r2SCAN+rVV10 predicts that TlAgHg₂Cl₆ [C2/c] has an electrons per atom (filled shells, Tl 6s) of 2.0, a band centre from the valence band top (filled shells, Tl 6s) of -3.25 eV, an electrons per atom (filled shells, Tl 6p) of 0.8, an electrons per atom (filled shells, Ag 4d) of 9.9, a band centre from the valence band top (filled shells, Ag 4d) of -1.69 eV and an electrons per atom (filled shells, Hg 5d) of 9.9.